DFT results

PET-OMat-S (machine-learned potential) predicts that tetragonal Ta₂RhRu (space group P4/mmm) (remark: without LO-TO splitting) has an ω_max(Γ) of 166 cm⁻¹.
MACE-MPA-0 (machine-learned potential) gives rhombohedral PbLa₂SnO₆ (space group R3) (remark: without LO-TO splitting) an ω_max(Γ) of 525 cm⁻¹.
MS0 gives tetragonal Pt₂Cu₂Al (space group I4/mmm) a density of electronic states g(E) within roughly 0.2 eV on either side of the Fermi level of 0.221 states/eV per atom.
r2SCAN meta-GGA gives Pt3Cu2 (space group P-3m1) a cell volume per atom of 14.0 Å3/atom.
r²SCAN+D3(BJ) predicts that monoclinic Zr₂Mo₂CN (space group P2/m) has a compression modulus of 217 GPa.
DFT-LDA gives MgHfSe3 (space group R-3) a calculated smallest valence-to-conduction band gap at the same k-point of 1.688 eV.
r2SCAN meta-GGA predicts that trigonal Sn₇Ge₃PbSi (space group P3m1) has an E_f of 0.10 eV per atom.
vdW-DF-cx gives tetragonal Zn₄O₃S (space group I4̄2m) (at 12 GPa) a calculated smallest valence-to-conduction band gap at the same k-point of 1.096 eV.
DFT (PBEsol) predicts that Sr2CuGa (space group R3m) has an electron-phonon resistivity at 300 K of 46.6 uOhm cm.
PET-OMat-S (machine-learned potential) predicts that VFeSb (space group F-43m) has a compression modulus of 150 GPa.
r²SCAN+rVV10 gives tetragonal Sr₄CoAu (space group P4/mmm) a magnetic moment per atom of 0.26 μ_B/atom.
PET-OMat-S (machine-learned potential) gives GaAlB2Sb4 (space group Pmm2) (+3% biaxial strain in the (001) plane, other dimensions held) an energy difference ΔE with respect to the unstrained lattice of 18.35 meV per atom and a ⟨σ∥⟩ (tension positive) of 3.844 GPa.
r2SCAN meta-GGA predicts that trigonal AlBNP (space group P3m1) (at 5 GPa) has a cell volume per atom of 11.1 Å3/atom.
PET-MAD-S 1.6 (machine-learned potential) gives tetragonal Lu₂CrO₆ (space group I4̄2m) (on the lattice of Lu2MoO6) a lowest zone-center optical phonon frequency (negative if imaginary) of 73.42 cm⁻¹.
r²SCAN+D3(BJ) gives monoclinic Zn₆Te₅S (space group Cm) (+2% biaxial strain in the (001) plane, other dimensions held) (remark: without LO-TO splitting) an ω_max(Γ) of 264 cm⁻¹.
DFT (PBEsol) gives ZnN (space group F-43m) a density of electronic states g(E) within roughly 0.4 eV on either side of the Fermi level of 0.707 states/eV per atom.
AM05 predicts that rhombohedral Zn₂GaBiO₆ (space group R3) (remark: doubtful: the gap is so narrow that the bands may be inverted) has a conduction-band effective mass of 0.16 m_e.
r2SCAN meta-GGA predicts that orthorhombic Al₆P₂As₃Sb (space group Pmm2) (remark: without LO-TO splitting) has an ω_max(Γ) of 436 cm⁻¹.
DFT-LDA predicts that Sc2AsPO6 (space group R3m) has a second-order elastic constant C13 of 67.95 GPa, a second-order elastic constant C33 of 92.45 GPa, a second-order elastic constant C44 of 24.09 GPa, a νH of 0.364, a polycrystalline longitudinal sound velocity of 6.295 km s⁻¹ and a vt (polycrystal) of 2.913 km s⁻¹.
DFT (PBEsol) gives tetragonal WRh₃ (space group I4/mmm) (at 5 GPa) a density of electronic states g(E) within roughly 0.2 eV on either side of the Fermi level of 1.014 states/eV per atom and an average electron speed at the Fermi level of 3.353 10⁵ m/s.
r²SCAN+SOC gives Ti3Al5 (space group P4/mmm) (on the lattice of Ti3Pd5) a density of electronic states g(E) within roughly 0.2 eV on either side of the Fermi level of 1.061 states/eV per atom.
DFT-LDA gives monoclinic V₃GaO₈ (space group Cm) (-3.6% uniaxial strain along [010], other dimensions held) a magnetic moment per atom of 0.17 μ_B/atom.
HSE06 hybrid DFT gives rhombohedral TiSiC₂ (space group R3m) a calculated smallest valence-to-conduction band gap at the same k-point of 2.238 eV.
r²SCAN+rVV10 gives monoclinic HPbSeCl (space group C2/m) (-1.5% biaxial strain in the (001) plane) an energy difference ΔE with respect to the unstrained lattice of 0.371 meV per atom and a ⟨σ∥⟩ (tension positive) of -0.111 GPa.